crystal; case; functional; remark; result
chlorine adatom on nitrogen-precovered iridium (111) (3.9 × 10¹⁴ N atoms/cm²); A = 1.03 nm²; RPBE//rev-vdW-DF2; the same calculation in rev-vdW-DF2 missed its lab check on clean surfaces; "adsorption energy, with more negative values meaning stronger binding -2.23 eV; E_ads − E_ads(clean surface), positive if weaker 0.34 eV"
SiH2(NEt2)2 adsorbed on bare GaAs(110); not dissociated, surface concentration 0.55E14 cm-2; RPBE-D3//r2SCAN+rVV10; the same calculation in r2SCAN+rVV10 missed its lab check; Ead (negative values indicate attraction to the surface) -0.74 eV
SiH2Cl2 adsorbed on Si-terminated NiSi2(111) precovered with 5.2 CH2CHCH2 per nm²; 1.15 nm² cell; optB88-vdW//rev-vdW-DF2; "the same calculation in rev-vdW-DF2 missed its lab check on clean surfaces; the surface itself rearranges; the layer has a lower arrangement that the search missed; the search may have missed a lower arrangement of the layer"; "adsorption energy, with more negative values meaning stronger binding -0.52 eV; E_ads − E_ads(clean surface), positive if weaker -0.08 eV"
SiH₂Cl₂ on diazabutadiene-precovered (0.7 iPr-dad nm⁻²) Si-terminated CoSi₂(111); 1.49 nm² cell, iPr-dad: 1,4-diisopropyl-1,4-diazabutadiene; rev-vdW-DF2; this method missed its lab check on clean surfaces; adsorption energy, with more negative values meaning stronger binding -0.44 eV
NiCp(NO) adsorbed on Ni/Si-terminated NiSi(111) precovered with 5.2 CH3 per nm²; A = 1.16 nm²; RPBE//rev-vdW-DF2; "the same calculation in rev-vdW-DF2 missed its lab check on clean surfaces; the layer rearranges into a higher form than its reference, and a lower one may exist; an adsorbed state may be short-lived"; "adsorption energy, with more negative values meaning stronger binding 1.47 eV; E_ads − E_ads(clean surface), positive if weaker 2.79 eV"
H₂ on OH/H-terminated Ge(100)-(2×1), one of each per dimer, with the OH groups all on one side of the dimer row; not dissociated, surface concentration 0.78E14 cm-2; r2SCAN+rVV10; not checked against measurements; Ead (negative values indicate attraction to the surface) -0.09 eV
chd adsorbed on Rh(111) precovered with 6.0 Cl per nm²; 1.01 nm² cell, chd: 1,3-cyclohexadiene; rev-vdW-DF2; this method missed its lab check on clean surfaces; "adsorption energy, with more negative values meaning stronger binding -1.20 eV; E_ads − E_ads(clean surface), positive if weaker 1.20 eV"
NH₂ adsorption on GaN(0001) with F coverage of three quarters relative to the top Ga atoms; not dissociated, surface concentration 0.95E14 cm-2; r2SCAN+rVV10; "not checked against measurements; the slab has an unscreened polarization field; a bond of the surface opens"; Ead (negative values indicate attraction to the surface) -2.10 eV
HCHO on the (110) surface of molybdenum precovered with 3.6 PF₃ species per nm²; A = 1.12 nm²; optB88-vdW//rev-vdW-DF2; the same calculation in rev-vdW-DF2 missed its lab check on clean surfaces; "adsorption energy, with more negative values meaning stronger binding -2.41 eV; E_ads − E_ads(clean surface), positive if weaker -0.08 eV"
SiMe3(NMe2) adsorbed on hydroxylated monoclinic ZrO2(001), with 7.5 bridging OH per nm²; not dissociated, surface concentration 0.93E14 cm-2; ωB97M-V//r2SCAN+rVV10; not checked against measurements; Ead (negative values indicate attraction to the surface) -0.94 eV
SiH2Br2 adsorbed on Si-terminated Mo5Si3(110); -; RPBE//rev-vdW-DF2; the same calculation in rev-vdW-DF2 missed its lab check; "adsorption energy, with more negative values meaning stronger binding -0.48 eV; formation energy referenced to gas-phase HBr, SiH₄ and H₂ -1.86 eV"
TiCl₄ on the Si-terminated TiSi₂(111) slab (Strukturbericht C54, initial I adatom density 5.9 per nm²); A = 1.36 nm²; RPBE//rev-vdW-DF2; "the same calculation in rev-vdW-DF2 missed its lab check on clean surfaces; the layer has a lower arrangement that the search missed"; adsorption energy, with more negative values meaning stronger binding 0.47 eV
SF6 adsorbed on bare In0.5Ga0.5As(110); coverage 0.69 per nm², intact; rev-vdW-DF2//r2SCAN+rVV10; "the same calculation in r2SCAN+rVV10 missed its lab check; the alloy is an ordered stand-in; at best metastable, as a reacted form is lower in r2SCAN+rVV10"; Ead (negative values indicate attraction to the surface) -0.20 eV
adsorbed I atom on the Si-terminated (011) surface of IrSi (cell axes b < a < c) carrying 19.1 preadsorbed Ir per nm²; A = 1.57 nm²; optB88-vdW//rev-vdW-DF2; "the same calculation in rev-vdW-DF2 missed its lab check on clean surfaces; the surface itself rearranges"; "adsorption energy, with more negative values meaning stronger binding -3.01 eV; E_ads − E_ads(clean surface), positive if weaker -0.45 eV"
Al(CH3CH(CH2)CH3)3 adsorbed on Al/Ni-terminated NiAl(110) precovered with 1.2 iPr-dad per nm²; 1.64 nm² cell, iPr-dad: 1,4-diisopropyl-1,4-diazabutadiene; optB88-vdW//rev-vdW-DF2; the same calculation in rev-vdW-DF2 missed its lab check on clean surfaces; adsorption energy, with more negative values meaning stronger binding -1.23 eV
SiHCl₃ adsorbed on the Si-terminated Mo₃Si(110) surface pre-covered by 8.9 C nm⁻²; A = 1.35 nm²; RPBE//rev-vdW-DF2; "the same calculation in rev-vdW-DF2 missed its lab check on clean surfaces; the surface itself rearranges; may include a further rebuilding of the surface"; adsorption energy, with more negative values meaning stronger binding 0.30 eV
SiH3(NMe2) adsorbed on amorphous Ta2O5 with 4.7 OH per nm²; coverage 0.79 per nm², intact; rev-vdW-DF2//r2SCAN+rVV10; "not checked against measurements; one small patch, and a learned potential made the glass; the surface is metastable, as it has a lower form"; Ead (negative values indicate attraction to the surface) -1.09 eV
Pt(CH₃)₂(CO)₂ adsorbed on Si-terminated PtSi(011) (axes b < a < c) precovered with 5.7 Cl per nm²; A = 1.58 nm²; RPBE//rev-vdW-DF2; "the same calculation in rev-vdW-DF2 missed its lab check on clean surfaces; the surface itself rearranges"; adsorption energy, with more negative values meaning stronger binding 0.22 eV
SiH₃Cl adsorbed on the Si-terminated (011) surface of MnP-type RhSi (axes b < a < c) with 8.8 Cl per nm² adsorbed beforehand; A = 1.58 nm²; RPBE//rev-vdW-DF2; the same calculation in rev-vdW-DF2 missed its lab check on clean surfaces; adsorption energy, with more negative values meaning stronger binding 0.26 eV
atomic Br adsorbed on Sc/Si-terminated ScSi(010) (axes c < a < b); -; optB88-vdW//rev-vdW-DF2; the same calculation in rev-vdW-DF2 missed its lab check; "adsorption energy, with more negative values meaning stronger binding -4.42 eV; ΔE_form (ref. HBr(g) and H₂(g)) -2.79 eV"
Ru(acac)2(CO)2 adsorbed on Ru(10-15) precovered with 5.9 CO per nm²; 1.69 nm² cell, acac: acetylacetonate; r2SCAN+rVV10//rev-vdW-DF2; the same calculation in rev-vdW-DF2 missed its lab check on clean surfaces; adsorption energy, with more negative values meaning stronger binding -3.80 eV
SiH₃CH₃* on Si-terminated NbSi₂(10-12) precovered with 13.7 Si*/nm²; A = 1.53 nm²; r2SCAN+rVV10//rev-vdW-DF2; "the same calculation in rev-vdW-DF2 missed its lab check on clean surfaces; the layer has a lower arrangement that the search missed"; adsorption energy, with more negative values meaning stronger binding -0.36 eV
B₂H₆ on the aminated (001) surface of monoclinic HfO₂, carrying 3.8 bridging NH₂ and 3.8 bridging OH groups per nm²; not dissociated, surface concentration 0.95E14 cm-2; rev-vdW-DF2//r2SCAN+rVV10; "not checked against measurements; the surface is metastable, as it has a lower form"; Ead (negative values indicate attraction to the surface) -0.35 eV
dicobalt hexacarbonyl tert-butylacetylene adsorbed on a free monolayer of WS2; not dissociated, surface concentration 0.72E14 cm-2; HSE06-D3//r2SCAN+rVV10; not checked against measurements; Ead (negative values indicate attraction to the surface) -1.18 eV
Si(OEt)4 adsorbed on fluorinated β-Ga2O3(010), with 2.9 terminal F and 8.7 bridging F per nm²; not dissociated, surface concentration 0.73E14 cm-2; rev-vdW-DF2//r2SCAN+rVV10; "not checked against measurements; the surface is metastable, as it has a lower form"; Ead (negative values indicate attraction to the surface) -1.91 eV
SiHCl₃ on Si-terminated tetragonal MoSi₂(112) with 8.1 preadsorbed Cl atoms per nm²; A = 1.24 nm²; rev-vdW-DF2; "this method missed its lab check on clean surfaces; the surface itself rearranges; the layer has a lower arrangement that the search missed; may include a further rebuilding of the surface"; "adsorption energy, with more negative values meaning stronger binding -0.39 eV; E_ads − E_ads(clean surface), positive if weaker 0.00 eV"
BCl₃ on clean RuO₂(110); not dissociated, surface concentration 0.85E14 cm-2; r2SCAN+rVV10; "this method missed its lab check; the slab's magnetism is unchecked; the slab's magnetism is probably much exaggerated; at best metastable, as a reacted form is lower in r2SCAN+rVV10"; Ead (negative values indicate attraction to the surface) -1.71 eV
SiMe4 adsorbed on bare TiN(111), ending in Ti; coverage 1.08 per nm², intact; vdW-DF2; "the same calculation in r2SCAN+rVV10 missed its lab check; at best metastable, as a reacted form is lower in r2SCAN+rVV10"; Ead (negative values indicate attraction to the surface) -0.13 eV
ScI₃ adsorbed on (111)-oriented, Al/Sc-terminated Al₃Sc after predeposition of 16.4 Al atoms per nm²; A = 1.16 nm²; rev-vdW-DF2; "this method missed its lab check on clean surfaces; the surface itself rearranges"; "adsorption energy, with more negative values meaning stronger binding -3.23 eV; E_ads − E_ads(clean surface), positive if weaker 0.37 eV"
O3 adsorbed on β-Si3N4(0001) with 6.0 Si-H and 6.0 NH per nm²; coverage 0.67 per nm², intact; HSE06-D3//r2SCAN+rVV10; "not checked against measurements; the gap nearly closes, so it's sensitive to the cell and method; at best metastable, as a reacted form is lower in r2SCAN+rVV10"; Ead (negative values indicate attraction to the surface) -0.21 eV
Sn(NMe2)4 adsorbed on hydroxylated wurtzite ZnO(0001), with 5.6 bridging OH per nm²; not dissociated, surface concentration 0.92E14 cm-2; RPBE-D3//r2SCAN+rVV10; "not checked against measurements; the slab has an unscreened polarization field; a bond of the surface opens"; Ead (negative values indicate attraction to the surface) -2.76 eV
Al(C₂H₅)₃ adsorbed on the Al-terminated Al₃Ta(110) surface pre-covered by 5.0 I nm⁻²; A = 1.4 nm²; optB88-vdW//rev-vdW-DF2; "the same calculation in rev-vdW-DF2 missed its lab check on clean surfaces; an adsorbed state may be short-lived"; adsorption energy, with more negative values meaning stronger binding -0.83 eV